With r2SCAN, we obtain for Sc3TiRu4 (P4/mmm) a mean imaginary part of the interband dielectric function from 800 to 2500 nm of 12. Calculations on rock salt NdS with r2SCAN yield a mean imaginary part of the interband dielectric function from 800 to 2500 nm of 1.3. With r2SCAN, we obtain for Hf3C2S (P63/mmc) a mean imaginary part of the interband dielectric function from 800 to 2500 nm of 32. With r2SCAN, we obtain for VMoGaC (P63mc) a mean imaginary part of the interband dielectric function from 800 to 2500 nm of 31. Calculations on Ti4InGa5 (P4/m) with r2SCAN yield a mean imaginary part of the interband dielectric function from 800 to 2500 nm of 32. Calculations on tetragonal NiTa$_4$Ge (P4/mcc) with r2SCAN yield a mean imaginary part of the interband dielectric function from 800 to 2500 nm of 37. With r2SCAN, we obtain for tetragonal TaZrC$_2$ (P4/mmm) a mean imaginary part of the interband dielectric function from 800 to 2500 nm of 8.4. Calculations on HfTi3Cu2 (P4mm) with r2SCAN yield a mean imaginary part of the interband dielectric function from 800 to 2500 nm of 42. Calculations on tetragonal ordered Ta$_{0.5}$Nb$_{0.5}$Rh (P4/mmm) with r2SCAN yield a mean imaginary part of the interband dielectric function from 800 to 2500 nm of 22. Calculations on Dy6FeTe2 (No. 189) with r2SCAN+rVV10 yield a mean imaginary part of the interband dielectric function from 800 to 2500 nm of 36. With r2SCAN, we obtain for tetragonal Zr$_2$SiAsS$_2$ (P$\bar{4}$m2) a mean imaginary part of the interband dielectric function from 800 to 2500 nm of 13. With r2SCAN, we obtain for Sr2Ir2Cu (Immm) a mean imaginary part of the interband dielectric function from 800 to 2500 nm of 22. With r2SCAN, we obtain for orthorhombic Al$_9$Au$_2$Y$_3$ (Immm) a mean imaginary part of the interband dielectric function from 800 to 2500 nm of 38. Calculations on tetragonal RuReTa$_3$ (P4/mmm) with r2SCAN yield a mean imaginary part of the interband dielectric function from 800 to 2500 nm of 40. With r2SCAN, we obtain for tetragonal GaInAu$_2$Y (P4/nmm) a mean imaginary part of the interband dielectric function from 800 to 2500 nm of 25. Calculations on tetragonal AlAu$_3$Ca$_2$Ge$_4$ (P$\bar{4}$m2) with r2SCAN yield a mean imaginary part of the interband dielectric function from 800 to 2500 nm of 20.